Computed values

Task: estimate the r2SCAN result for hexagonal Sc2Ru3Ir in P63/mmc.
Answer: Sc 3d projected DOS at the Fermi level (states/eV per Sc atom) 0.38, Ru 4d projected DOS at the Fermi level (states/eV per Ru atom) 1.05 and Ir 5d projected DOS at the Fermi level (states/eV per Ir atom) 0.56

Q: What does r2SCAN give for monoclinic La2Fe2Ge2C in C2/m?
A: The La 5d projected DOS at the Fermi level (states/eV per La atom) is 0.15, the La 4f projected DOS at the Fermi level (states/eV per La atom) is 0.020, the Fe 3d projected DOS at the Fermi level (states/eV per Fe atom) is 0.19, the Ge 4s projected DOS at the Fermi level (states/eV per Ge atom) is 0.006, the Ge 4p projected DOS at the Fermi level (states/eV per Ge atom) is 0.057 and the C 2p projected DOS at the Fermi level (states/eV per C atom) is 0.026.

Q: What does r2SCAN give for tetragonal YPd7Bi2 in I4/mmm?
A: The Y 4d projected DOS at the Fermi level (states/eV per Y atom) is 0.33, the Pd 4d projected DOS at the Fermi level (states/eV per Pd atom) is 0.12, the Bi 6s projected DOS at the Fermi level (states/eV per Bi atom) is 0.041 and the Bi 6p projected DOS at the Fermi level (states/eV per Bi atom) is 0.38.

Q: What does r2SCAN give for trigonal TiTa4Nb in P-3m1?
A: The Ti 3d projected DOS at the Fermi level (states/eV per Ti atom) is 1.58, the Ta 5d projected DOS at the Fermi level (states/eV per Ta atom) is 1.04 and the Nb 4d projected DOS at the Fermi level (states/eV per Nb atom) is 1.09.

Q: What does r²SCAN+rVV10 give for rock-salt scandium monoantimonide in Fm-3m?
A: The Sc 3d projected DOS at the Fermi level (states/eV per Sc atom) is 0.20, the Sb 5s projected DOS at the Fermi level (states/eV per Sb atom) is 0.001 and the Sb 5p projected DOS at the Fermi level (states/eV per Sb atom) is 0.083.

Q: What does r2SCAN give for monoclinic Sr2PtRuO6 in C2/m?
A: The Sr 4d projected DOS at the Fermi level (states/eV per Sr atom) is 0.009, the Pt 5d projected DOS at the Fermi level (states/eV per Pt atom) is 0.19, the Ru 4d projected DOS at the Fermi level (states/eV per Ru atom) is 0.19 and the O 2p projected DOS at the Fermi level (states/eV per O atom) is 0.069.

Q: What does r²SCAN+rVV10 give for monoclinic LaPd2Bi2 in P21/m?
A: The La 5d projected DOS at the Fermi level (states/eV per La atom) is 0.56, the La 4f projected DOS at the Fermi level (states/eV per La atom) is 0.13, the Pd 4d projected DOS at the Fermi level (states/eV per Pd atom) is 0.27, the Bi 6s projected DOS at the Fermi level (states/eV per Bi atom) is 0.036 and the Bi 6p projected DOS at the Fermi level (states/eV per Bi atom) is 0.42.

Task: estimate the r2SCAN result for monoclinic La3Pt7Si4 in C2/m.
Answer: La 5d projected DOS at the Fermi level (states/eV per La atom) 0.35, La 4f projected DOS at the Fermi level (states/eV per La atom) 0.046, Pt 5d projected DOS at the Fermi level (states/eV per Pt atom) 0.22 and Si 3p projected DOS at the Fermi level (states/eV per Si atom) 0.27

Q: What does r2SCAN give for tetragonal MgAg2In in P4/mmm?
A: The Ag 4d projected DOS at the Fermi level (states/eV per Ag atom) is 0.035, the In 5s projected DOS at the Fermi level (states/eV per In atom) is 0.14 and the In 5p projected DOS at the Fermi level (states/eV per In atom) is 0.40.

Task: estimate the r2SCAN result for HfNiPdAl in P63mc.
Answer: Hf 5d projected DOS at the Fermi level (states/eV per Hf atom) 0.83, Ni 3d projected DOS at the Fermi level (states/eV per Ni atom) 0.33, Pd 4d projected DOS at the Fermi level (states/eV per Pd atom) 0.16 and Al 3p projected DOS at the Fermi level (states/eV per Al atom) 0.66

Task: estimate the r2SCAN result for monoclinic La2W2C3 in P21/c.
Answer: La 5d projected DOS at the Fermi level (states/eV per La atom) 0.40, La 4f projected DOS at the Fermi level (states/eV per La atom) 0.099, W 5d projected DOS at the Fermi level (states/eV per W atom) 0.60 and C 2p projected DOS at the Fermi level (states/eV per C atom) 0.12

Q: What does r2SCAN give for orthorhombic CaRhAu in Imma?
A: The Ca 3d projected DOS at the Fermi level (states/eV per Ca atom) is 0.23, the Rh 4d projected DOS at the Fermi level (states/eV per Rh atom) is 1.15 and the Au 5d projected DOS at the Fermi level (states/eV per Au atom) is 0.17.

Q: What does r²SCAN+rVV10 give for rhombohedral Cs2Lu7CCl18 in R-3?
A: The Lu 5d projected DOS at the Fermi level (states/eV per Lu atom) is 1.23, the Lu 4f projected DOS at the Fermi level (states/eV per Lu atom) is 0.002, the C 2p projected DOS at the Fermi level (states/eV per C atom) is 0.001 and the Cl 3p projected DOS at the Fermi level (states/eV per Cl atom) is 0.055.

Task: estimate the r2SCAN result for Nb5In in P4/mmm.
Answer: Nb 4d projected DOS at the Fermi level (states/eV per Nb atom) 0.71, In 5s projected DOS at the Fermi level (states/eV per In atom) 0.042 and In 5p projected DOS at the Fermi level (states/eV per In atom) 0.31

Task: estimate the r2SCAN result for orthorhombic Y7AsS5 in Cmcm.
Answer: Y 4d projected DOS at the Fermi level (states/eV per Y atom) 0.70, As 4s projected DOS at the Fermi level (states/eV per As atom) 0.008, As 4p projected DOS at the Fermi level (states/eV per As atom) 0.058 and S 3p projected DOS at the Fermi level (states/eV per S atom) 0.062

Q: What does r2SCAN give for orthorhombic La3Ag2In9 in Immm?
A: The La 5d projected DOS at the Fermi level (states/eV per La atom) is 1.00, the La 4f projected DOS at the Fermi level (states/eV per La atom) is 0.10, the Ag 4d projected DOS at the Fermi level (states/eV per Ag atom) is 0.068, the In 5s projected DOS at the Fermi level (states/eV per In atom) is 0.068 and the In 5p projected DOS at the Fermi level (states/eV per In atom) is 0.24.

Task: estimate the r2SCAN result for orthorhombic YZn3 in Cmcm.
Answer: Y 4d projected DOS at the Fermi level (states/eV per Y atom) 1.09 and Zn 3d projected DOS at the Fermi level (states/eV per Zn atom) 0.010

Task: estimate the r2SCAN result for tetragonal Ta2IrAu in P4/mmm.
Answer: Ta 5d projected DOS at the Fermi level (states/eV per Ta atom) 0.92, Ir 5d projected DOS at the Fermi level (states/eV per Ir atom) 0.32 and Au 5d projected DOS at the Fermi level (states/eV per Au atom) 0.15

Q: What does r2SCAN give for tetragonal LaMgFeAl2 in P4/mmm?
A: The La 5d projected DOS at the Fermi level (states/eV per La atom) is 0.59, the La 4f projected DOS at the Fermi level (states/eV per La atom) is 0.076, the Fe 3d projected DOS at the Fermi level (states/eV per Fe atom) is 0.45 and the Al 3p projected DOS at the Fermi level (states/eV per Al atom) is 0.11.

Q: What does r2SCAN give for hexagonal EuGaSn in P63/mmc?
A: The Eu 5d projected DOS at the Fermi level (states/eV per Eu atom) is 0.27, the Eu 4f projected DOS at the Fermi level (states/eV per Eu atom) is 0.14, the Ga 4s projected DOS at the Fermi level (states/eV per Ga atom) is 0.041, the Ga 4p projected DOS at the Fermi level (states/eV per Ga atom) is 0.10, the Sn 5s projected DOS at the Fermi level (states/eV per Sn atom) is 0.013 and the Sn 5p projected DOS at the Fermi level (states/eV per Sn atom) is 0.076.

Task: estimate the r2SCAN result for tetragonal TiPd2Ag in P4/mmm.
Answer: Ti 3d projected DOS at the Fermi level (states/eV per Ti atom) 1.29, Pd 4d projected DOS at the Fermi level (states/eV per Pd atom) 0.18 and Ag 4d projected DOS at the Fermi level (states/eV per Ag atom) 0.035

Q: What does r2SCAN give for rhombohedral Ca2Pt6AlB in R-3m?
A: The Ca 3d projected DOS at the Fermi level (states/eV per Ca atom) is 0.16, the Pt 5d projected DOS at the Fermi level (states/eV per Pt atom) is 0.27, the Al 3p projected DOS at the Fermi level (states/eV per Al atom) is 0.47 and the B 2p projected DOS at the Fermi level (states/eV per B atom) is 0.37.

Q: What does r2SCAN give for trigonal LiAcPd2Ge2 in P-3m1?
A: The Ac 6d projected DOS at the Fermi level (states/eV per Ac atom) is 0.59, the Ac 5f projected DOS at the Fermi level (states/eV per Ac atom) is 0.11, the Pd 4d projected DOS at the Fermi level (states/eV per Pd atom) is 0.25, the Ge 4s projected DOS at the Fermi level (states/eV per Ge atom) is 0.034 and the Ge 4p projected DOS at the Fermi level (states/eV per Ge atom) is 0.45.

Q: What does r2SCAN give for Al in Pm-3n?
A: The Al 3p projected DOS at the Fermi level (states/eV per Al atom) is 0.27.

Q: What does r2SCAN give for tetragonal Zr4NiAg in P4/mcc?
A: The Zr 4d projected DOS at the Fermi level (states/eV per Zr atom) is 1.20, the Ni 3d projected DOS at the Fermi level (states/eV per Ni atom) is 0.39 and the Ag 4d projected DOS at the Fermi level (states/eV per Ag atom) is 0.069.

Q: What does r2SCAN give for tetragonal Ca2Au3ZnSi4 in P-4m2?
A: The Ca 3d projected DOS at the Fermi level (states/eV per Ca atom) is 0.17, the Au 5d projected DOS at the Fermi level (states/eV per Au atom) is 0.094, the Zn 3d projected DOS at the Fermi level (states/eV per Zn atom) is 0.014 and the Si 3p projected DOS at the Fermi level (states/eV per Si atom) is 0.34.

Q: What does r2SCAN give for orthorhombic TaPd5Pt6 in Immm?
A: The Ta 5d projected DOS at the Fermi level (states/eV per Ta atom) is 0.38, the Pd 4d projected DOS at the Fermi level (states/eV per Pd atom) is 1.00 and the Pt 5d projected DOS at the Fermi level (states/eV per Pt atom) is 1.02.

Q: What does r2SCAN give for CrRh3Ga2 in Cmmm?
A: The Cr 3d projected DOS at the Fermi level (states/eV per Cr atom) is 1.52, the Rh 4d projected DOS at the Fermi level (states/eV per Rh atom) is 0.75, the Ga 4s projected DOS at the Fermi level (states/eV per Ga atom) is 0.015 and the Ga 4p projected DOS at the Fermi level (states/eV per Ga atom) is 0.097.

Q: What does r2SCAN give for orthorhombic LaMgIr in Pnma?
A: The La 5d projected DOS at the Fermi level (states/eV per La atom) is 0.64, the La 4f projected DOS at the Fermi level (states/eV per La atom) is 0.077 and the Ir 5d projected DOS at the Fermi level (states/eV per Ir atom) is 0.23.

Q: What does r2SCAN give for monoclinic Sc4Cr2In3C3 in C2/c?
A: The Sc 3d projected DOS at the Fermi level (states/eV per Sc atom) is 0.23, the Cr 3d projected DOS at the Fermi level (states/eV per Cr atom) is 0.63, the In 5s projected DOS at the Fermi level (states/eV per In atom) is 0.063, the In 5p projected DOS at the Fermi level (states/eV per In atom) is 0.29 and the C 2p projected DOS at the Fermi level (states/eV per C atom) is 0.14.

Task: estimate the r²SCAN+U result for trigonal BaNbV2O8 in P-3m1.
Answer: Ba 5d projected DOS at the Fermi level (states/eV per Ba atom) 0.015, Nb 4d projected DOS at the Fermi level (states/eV per Nb atom) 0.56, V 3d projected DOS at the Fermi level (states/eV per V atom) 0.45 and O 2p projected DOS at the Fermi level (states/eV per O atom) 0.039

Q: What does r2SCAN give for orthorhombic Ti2Al in Pnma?
A: The Ti 3d projected DOS at the Fermi level (states/eV per Ti atom) is 0.68 and the Al 3p projected DOS at the Fermi level (states/eV per Al atom) is 0.13.